formula  symmetry  case  method  remark  result
B4 ZnO  -  nitrogen-on-oxygen substitution complexed with a zinc monovacancy (N_O–V_Zn), charge -2, Cs symmetry, local vibrational mode: the 2nd highest of 3, mainly a stretch of Zn-N  PBEsol at r2SCAN's lattice  its lab check passed, but had no case like this  ω_harm 636 1/cm
hydroxylated α-Al2O3(0001), with 15.3 bridging OH per nm²  -  gain peak (mostly the O-H stretch of hydrogen-bonded OH bonded to two Al) in the infrared difference spectrum (after less before, reacting groups only, field normal to the surface, 20 cm-1 line width) of the step O-SiMe3* + TiCl4 → O-TiCl3* + SiMe3Cl (earlier: SiMe3(NMe2) binds at O-H and loses NMe2 as HNMe2), 1.4 nm² cell  r2SCAN+rVV10  such values missed their lab check in r2SCAN+rVV10; the product may have lower forms  harmonic vibrational wavenumber ν̃ 3729 1/cm
amorphous InGaZnO4 with 6.9 OH per nm²  -  band of the O-H stretch of weakly hydrogen-bonded OH bonded to Ga (one mode per cell) at the reacting site after the step O-HfCl3* + H2O → O-HfCl2(OH)* + HCl (earlier: HfCl4 binds at O-H and loses Cl as HCl), 1.2 nm² cell  PBEsol  such values missed their lab check in r2SCAN+rVV10; one small patch, and a learned potential made the glass; other bonds also changed, which the equation doesn't show; the product may have lower forms  harmonic vibrational wavenumber ν̃ 3529 1/cm
(101) surface of α-cristobalite SiO2 with 4.9 Q³ silanols/nm²  -  band of the rock of CH3 bonded to In (the higher in wavenumber of 2 such; 2 modes per cell) at the reacting site after the step Hf-O-H* + InMe3 → Hf-O-InMe2* + CH4 (earlier: HfCl4 binds at O-H and loses Cl as HCl, then H2O replaces the grafted group's Cl with OH, releasing HCl (three times)), slab model with a cell area of 1.6 nm²  r2SCAN+rVV10  such values missed their lab check in r2SCAN+rVV10; the product may have lower forms  intensity-weighted band centre (harmonic) 736 1/cm; harmonic wavenumber with deuterium substituted for hydrogen 568 1/cm
bare molybdenum (110) substrate  -  band of the antisymmetric W-C stretch of C bonded to O and W (one mode per cell) at the reacting site after the step W(CO)6 → W(CO)5* + CO*, slab model with a cell area of 1.1 nm²  PBEsol  such values missed their lab check in r2SCAN+rVV10; the product may have lower forms  harmonic vibrational wavenumber ν̃ 417 1/cm
clean Si(001)-2×1  -  band of the Si-B stretch of BH2 bonded to Si (one mode per cell) at the reacting site after the step BH3(g) → BH2* + H* (at the two atoms of one dimer (bare Si and bare Si)), 2.4 nm² cell  r2SCAN+rVV10  the product may have lower forms  harmonic vibrational wavenumber ν̃ 696 1/cm; harmonic wavenumber with deuterium substituted for hydrogen 641 1/cm
w-AlN  -  scandium-on-aluminum substitution complexed with the nitrogen self-interstitial (Sc_Al–N_i), charge -1, Cs symmetry, local vibrational mode: the 2nd highest of 2, mainly a stretch of Al-N  PBEsol at r2SCAN's lattice  may lie within the host's longitudinal optical band  ω_harm 885 1/cm
α-SnO  P4/nmm  vacancy of O next to interstitial H, charge +1, Cs but nearly D2d symmetry, local vibrational mode: the highest of 3  HSE06 at r2SCAN's lattice  the H fills the vacancy  vibrational wavenumber in the harmonic approximation using a cell with 72 sites and a single k point 870 1/cm